Computed values

- Si-I, oxygen interstitial paired with an indium substitutional (O_i–In_Si), charge +1, Cs symmetry, local vibrational mode: the 2nd highest of 2, mainly a stretch of Si-O: DFT-r2SCAN (remark: the structure may be metastable in r2SCAN) change in harmonic vibrational frequency upon ¹⁸O labeling of the ¹⁶O atom of the defect -5.1 cm^-1